First-principles data

compound & space group & method & result \\
\hline
monoclinic BiAgCa$_{4}$ & C2/c & r2SCAN & enthalpy of formation -0.49 eV per atom \\
tetragonal RuNiLaP$_{2}$ & I$\bar{4}$m2 & r2SCAN & imaginary dielectric function ε$_{2}$ (interband only) at 0.5 eV 71; imaginary dielectric function ε$_{2}$ (interband only) at 0.75 eV 57; imaginary dielectric function ε$_{2}$ (interband only) at 1 eV 39; imaginary dielectric function ε$_{2}$ (interband only) at 1.25 eV 28; imaginary dielectric function ε$_{2}$ (interband only) at 1.5 eV 20; imaginary dielectric function ε$_{2}$ (interband only) at 2 eV 15 \\
monoclinic TaOBrCl$_{2}$ & C2/m & r2SCAN+rVV10 & d$_{NN}$(Ta–O) 1.91 angstrom; d$_{NN}$(Ta–Cl) 2.28 angstrom; d$_{NN}$(Ta–Br) 2.42 angstrom \\
monoclinic MoNb$_{3}$Ti & Cm & r2SCAN & real relative permittivity (n² − k²) at 633 nm -5.0; imaginary relative permittivity (2nk) at 633 nm 22 \\